DFT results

crystal	symmetry	functional	anharmonicity measure σ^A at 300 K without zero-point motion (SCPH, r2SCAN-corrected potential)	static ω of the softest cell-doubling phonon (T = 300 K, SCPH, r²SCAN-corrected ML potential) [1/cm]	static frequency of the lowest-lying zone-centre optic mode at 300 K by SCPH with an interatomic potential corrected to the r2SCAN level [1/cm]	static ω of the lowest optical phonon at Γ (if polar, T = 300 K, SCPH, r²SCAN-corrected ML potential) [1/cm]	static frequency of the softest supercell mode at 300 K from SCPH with an r2SCAN-corrected MLIP [1/cm]	equilibrium volume at 300 K (SCPH, r2SCAN-corrected MLIP) [Å³/atom]
Ag₂Mg₅Cd₃I₁₈	C2	self-consistent phonons (a learned potential corrected by r²SCAN+rVV10, on DFT's structure as the potential relaxed it when warm)	0.36	-10	-11	-11	-11	35.44